Simulation summary

Formula	Space group	Functional	Average distance between Ti and its 16 nearest neighbours [Å]
Ti2WAl2Ga	C2/m	r²SCAN	3.049